Sr_i in amorphous SiO2 (E_F = E_g/2 above the VBM) was studied in r²SCAN+rVV10 on r²SCAN geometries (remark: not checked against measurements; a learned potential made the glass), where its most stable charge state equals 2 e.
Within r²SCAN+rVV10 on r²SCAN geometries, Cu_i in amorphous SiO2 (E_F = E_g/2 above the VBM) (remark: not checked against measurements; a learned potential made the glass) is found to have a most stable charge state of 1 e.
K_i in CDO (SiCOH), CH3/Si = 2/3 (E_F = E_g/2 above the VBM) was studied in PBEsol on r²SCAN geometries (remark: not checked against measurements; the glass is a bond-switching model), where its most stable charge state equals 1 e.
Within r²SCAN+rVV10 on r²SCAN geometries, a single Al interstitial in amorphous SiOₓ, x = 1.75 (E_F = E_g/2 above the VBM) (remark: not checked against measurements; the glass is a bond-switching model) is found to have a most stable charge state of 1 e.
Within HSE06 on r²SCAN geometries, an extra Ru atom in amorphous ZrO2 (Fermi level at mid-gap) (remark: not checked against measurements; a learned potential made the glass) is found to have a most stable charge state of 2 e.
an extra Ca atom in amorphous sp²-bonded BN (Fermi level at mid-gap) was studied in DD-PBE0 on r²SCAN geometries (remark: not checked against measurements; the glass is a bond-switching model; no lower charge was tried; the guest binds to a flaw of the glass in some cells; this method may prefer other sites), where its most stable charge state equals 0.00 e.
Al_i in amorphous Al2O3 (E_F = E_g/2 above the VBM) was studied in DD-PBE0 on r²SCAN geometries (remark: not checked against measurements; a learned potential made the glass), where its most stable charge state equals 3 e.
Al_i in amorphous Si2N2O (E_F = E_g/2 above the VBM) was studied in HSE06 on r²SCAN geometries (remark: not checked against measurements; a learned potential made the glass; the guest binds to a flaw of the glass in some cells), where its most stable charge state equals 1 e.
interstitial Na in Si-rich a-SiN:H (13 at.% H) (E_F = E_g/2 above the VBM) was studied in r²SCAN+rVV10 on r²SCAN geometries (remark: not checked against measurements; the glass is a bond-switching model), where its most stable charge state equals 1 e.
Within DD-PBE0 on r²SCAN geometries, Zn_i in amorphous Si3N4 (E_F = E_g/2 above the VBM) (remark: not checked against measurements; a learned potential made the glass; no lower charge was tried; the guest binds to a flaw of the glass in some cells) is found to have a most stable charge state of 0.00 e.
Within DD-PBE0 on r²SCAN geometries, an extra In atom in porous organosilicate dielectric (SiCOH) with 2 CH3 : 3 Si (E_F = E_g/2 above the VBM) (remark: not checked against measurements; the glass is a bond-switching model) is found to have a most stable charge state of 1 e.
an extra zinc atom in sp² amorphous BN (E_F = E_g/2 above the VBM) was studied in HSE06 on r²SCAN geometries (remark: not checked against measurements; the glass is a bond-switching model; no lower charge was tried), where its most stable charge state equals 0.00 e.
Phosphorus on the nitrogen sublattice at a threading mixed dislocation with b = 1/3⟨11-23⟩ in gallium mononitride (GaN) (space group #186) (b = (1/3)⟨11-23⟩, u = [0001], gliding on (1-100), lowest-energy core of those found, linear defect density 1/(10.4 Å)) was studied in HSE06 on r²SCAN geometries (remark: not checked against measurements), where its equilibrium charge state q at the dislocation core for E_F = E_VBM + E_g/2 equals 0.00 e, its lowest-formation-energy charge state in the bulk crystal, E_F at midgap equals 0.00 e, its core-site defect level (+2/0) above bulk E_v equals 1.40 eV and its Fermi level above the bulk VBM at which the defect in the bulk changes between charge states +1 and 0 equals 0.04 eV.
Lanthanum interstitial at the extrinsic Frank partial in elemental silicon (Si) (space group #227) (Burgers vector 1/3⟨111⟩, line along ⟨110⟩, fault plane (111), core structure: 5/7 ring, with every atom fourfold, one defect per 15.4 Å of line) was studied in HSE06 on r²SCAN geometries (remark: not checked against measurements), where its equilibrium charge state q at the dislocation core for E_F = E_VBM + E_g/2 equals 1 e, its lowest-formation-energy charge state in the bulk crystal, E_F at midgap equals 1 e, its core-site defect level (+1/0) above bulk E_v equals 0.73 eV, its Fermi level above the bulk VBM at which the defect in the bulk changes between charge states +3 and +1 equals 0.13 eV, its Fermi level above the bulk VBM at which the defect in the bulk changes between charge states +1 and 0 equals 0.67 eV and its Fermi level above the bulk VBM at which the defect in the bulk changes between charge states 0 and -1 equals 1.00 eV.
a single Na interstitial in amorphous SiOₓ, x = 1.5 (E_F = E_g/2 above the VBM) was studied in DD-PBE0 on r²SCAN geometries (remark: not checked against measurements; the glass is a bond-switching model), where its most stable charge state equals 1 e.
Bi_i in amorphous Si3N4 (E_F = E_g/2 above the VBM) was studied in DD-PBE0 on r²SCAN geometries (remark: not checked against measurements; a learned potential made the glass; the guest binds to a flaw of the glass in some cells), where its most stable charge state equals 1 e.
Ru_i in amorphous Si3N4 (E_F = E_g/2 above the VBM) was studied in r²SCAN+rVV10 on r²SCAN geometries (remark: not checked against measurements; a learned potential made the glass; the guest binds to a flaw of the glass in some cells), where its most stable charge state equals 0.00 e.
Al_i in amorphous Sc2O3 (E_F = E_g/2 above the VBM) was studied in PBEsol on r²SCAN geometries (remark: not checked against measurements; a learned potential made the glass), where its most stable charge state equals 3 e.
Sn_i in CDO (SiCOH), CH3/Si = 2/3 (E_F = E_g/2 above the VBM) was studied in DD-PBE0 on r²SCAN geometries (remark: not checked against measurements; the glass is a bond-switching model; a higher charge may be more stable; no lower charge was tried), where its most stable charge state equals 1 e.
Interstitial Cu at the core of the pure-edge Lomer dislocation with As core atoms in gallium monoarsenide (GaAs) (space group #216) (Burgers vector 1/2⟨110⟩, line along ⟨110⟩, glide plane (001), core structure: 5/7 ring, one defect per 16.0 Å of line) was studied in HSE06 on r²SCAN geometries (remark: not checked against measurements; the crystal between the cell's cores is strongly sheared), where its thermodynamically stable defect charge state at the core, E_F at 47% of the band gap above the VBM equals -1 e and its equilibrium charge state q in the bulk for E_F = E_VBM + 47% of E_g equals 1 e.
Tl_i in amorphous SiO2 (E_F = E_g/2 above the VBM) was studied in r2SCAN (remark: not checked against measurements; a learned potential made the glass), where its most stable charge state equals 1 e.
an K atom added to borophosphosilicate glass (3 B : 2 P : 14 Si) (E_F = E_g/2 above the VBM) was studied in r2SCAN (remark: not checked against measurements; the glass is a bond-switching model), where its most stable charge state equals 1 e.
interstitial Al in a-Si:H with 10 at.% H (E_F = E_g/2 above the VBM) was studied in DD-PBE0 on r²SCAN geometries (remark: not checked against measurements; a learned potential made the glass; the cell was lower at charge 0, which isn't counted), where its most stable charge state equals 1 e.
Within DD-PBE0 on r²SCAN geometries, Zn_i in amorphous ZrO2 (E_F = E_g/2 above the VBM) (remark: not checked against measurements; a learned potential made the glass) is found to have a most stable charge state of 2 e.